Computed values

MoSi2 (I4/mmm), Hf on Mo's site at the stacking fault on (110), with a shift of 1/4[1-11] | PBEsol on r2SCAN geometries (remark: not checked against measurements) | segregation energy at the site closest to the fault plane (negative = bound) -0.182 eV | minimum segregation energy among sites near the fault, negative if attractive -0.218 eV